[CCSD(T)//ωB97X-D3(BJ)] gaseous AsFBr, name: bromofluoroarsenic (remark: not checked against measurements): ionisation energy (vertical) = 8.75 eV, adiabatic IE = 8.64 eV, E(neutral) − E(anion) with both at the neutral equilibrium geometry = 1.36 eV
[RPBE//rev-vdW-DF2] reaction Pt(CH3)3(Cp)* → Pt(CH3)3* + (Cp)* on Si-terminated PtSi(011) (axes b < a < c) (remark: the path may rise further; only an estimate, as no saddle converged): E_TS − E(gas-phase reactant) = 0.83 eV
[harmonic transition-state theory on r²SCAN+rVV10//rev-vdW-DF2] reaction CH3OH* → CH3* + OH* on Ru(0001) precovered with 1.3 (EtCp) per nm², 1.59 nm² cell (remark: the same calculation in rev-vdW-DF2 missed its lab check on clean surfaces' barriers; only an estimate, as no saddle converged): log₁₀ of the forward rate constant k_f (s⁻¹) at 200 °C = -0.3, log₁₀ of the forward rate constant k_f (s⁻¹) at 300 °C = 2.0, log₁₀ of the forward rate constant k_f (s⁻¹) at 400 °C = 3.6, log10(k_rev/s⁻¹) at 300 °C, per site at unit coverages = -7.1, decadic logarithm of the reactive sticking coefficient at 300 °C in the absence of blocking by the layer = -7.4
[r²SCAN+rVV10] Si(100)-(2×1), with one H on each dimer atom, band of the C-H stretch of CH2 bonded to two C (mixed with the antisymmetric C-H stretch of CH2 bonded to C and Si; one mode per cell) at the reacting site after the step Si-H* + Si(nPr)Cl3 → Si-Si(nPr)Cl2* + HCl, 1.2 nm² cell (remark: the product may have lower forms): ω_harm = 3030 cm^-1, anharmonic frequency (Morse estimate) = 2900 cm^-1, vibrational wavenumber in the harmonic approximation with hydrogen exchanged for deuterium = 2243 cm^-1
[r2SCAN] amorphous InZnO_x (In/Zn = 1/3), O atom (neighbours Zn at 1.99 Å (which has 4 O), Zn at 1.99 Å (4 O), Zn at 2.08 Å (4 O), In at 2.08 Å (4 O); 2.57 Å from the defect) at interstitial H (charge -1; as H on metal; nearest metals Zn at 1.7 Å, Zn at 1.7 Å, Zn at 2.6 Å, In at 3.0 Å and Zn at 3.1 Å) (remark: such values missed their lab check; a learned potential made the glass; usually not the lowest form at this charge; includes a lasting rearrangement of the glass): C_Q (e²qQ/h) of ¹⁷O = -1.78 MHz, η (EFG) = 0.31
[PBEsol] La-substituted wurtzite Al0.83Sc0.17N (2.08% cation-site substitution), stress-free, one quasi-random Al39Sc8LaN48 cell, lowest unconstrained path found for polarization reversal in 48 formula units (remark: not checked against measurements): ΔE_sw (switching barrier) = 71.3 meV per formula unit
[B3LYP-D4/C-PCM] first intermediate in the aqueous cleavage of the Si-N bond of Si(NHSiH3)(OSiH3)(OH)-NHSiH3 (a cluster model of silicon oxynitride) by HF, 3 further explicit waters, etchant at 1 mol/L, associative path; at this point: adduct: distance between the central Si and the leaving N = 1.723 Å, length of the new Si-F bond = 1.743 Å, new bond–leaving group bond angle = 90 deg
[CCSD(T)//ωB97X-D3(BJ)] the gas-phase dissociative electron attachment e⁻ + CH3CHF2 → CHF2 + CH3⁻, parent molecule: 1,1-difluoroethane (remark: not checked against measurements): E_th (thermochemical, 0 K) = 4.06 eV
[scalar-relativistic CCSD(T)] Be–As pair (neutral atoms, isolated), lowest electronic state found, classical scattering by the repulsive part of the potential, by centre-of-mass energy (remark: not checked against measurements): transport cross-section σ_tr at E = 100 eV = 1.98 Å², transport cross-section σ_tr at E = 300 eV = 1.03 Å², transport cross-section σ_tr at E = 1000 eV = 0.440 Å², transport cross-section σ_tr at E = 3000 eV = 0.169 Å²
[ωB97M-V//ωB97X-D3(BJ)] gaseous Mo(OAc)2⁻, sextet, anion of: bis(acetato)molybdenum (remark: a ground state's spin is unsure): electronic spin-state splitting E_quartet − E_sextet = -0.11 eV
[ωB97M-V without VV10//ωB97X-D3(BJ)] gaseous RuBr3, name: ruthenium tribromide: dipole moment μ = 0.25 D
[r²SCAN+rVV10] vacant N site at the (10-10)-oriented 180° domain wall in w-AlN, the zigzag inversion boundary IDB*, charge +3, one defect per 185 Å² of wall, wall moving held flat (remark: not checked against measurements; the path didn't fully converge; uncorrected for its images' field, which can attract the wall): energy barrier for the domain wall to step through the defect in the easier direction = 4.197 eV, energy barrier for the domain wall to step through the defect in the harder direction = 5.218 eV, ΔE_barrier for the DW to pass the defect, overall, easier direction = 6.562 eV, highest overall energy barrier for domain-wall motion past the defect in the harder direction = 6.565 eV
[RPBE on rescaled r²SCAN geometries] Ni3Si in Pm-3m, cubic, C bound to the Ni vacancy, C next to 5 Ni (remark: not checked against measurements): binding energy E_b between the vacancy and the C interstitial (zero-point vibrations omitted, positive if binding is favourable) = 0.42 eV, trapping energy of interstitial carbon at the vacancy (positive if trapping is favourable, including r2SCAN zero-point energy) = 0.43 eV
[r²SCAN with HSE06 band edges] zincite (ZnO), P at the Zn position (P(Zn)) (remark: a further charge may be stable): upper limit of the stable charge-state range = 3 e, lower end of the stable charge-state range = 2 e
[r²SCAN+rVV10] atomic Br adsorbed on bare Co(0001), coverage 1.19 per nm² (remark: this method missed its lab check): electronic adsorption energy ΔE_ads, exothermic negative = -3.68 eV, E_ads (vs. ½ Br2) = -2.51 eV
[r²SCAN-D4/SMD//B3LYP-D4] aqueous cleavage of the Si-O bond of Si(OH)2-O in the ring Si(OH)2O(Si(OH)2O) (a cluster model of strained SiO2) by H3PO4, 3 further explicit waters, etchant at 1 mol/L, associative path (remark: this method missed its lab check; in ωB97M-V/SMD it lies below a neighboring minimum, so is no barrier from that side; a structure keeps a stray imaginary mode): Gibbs free energy of the first transition state (Si-O bond formation) relative to the separated reactants at 25 °C = 13.0 kJ mol⁻¹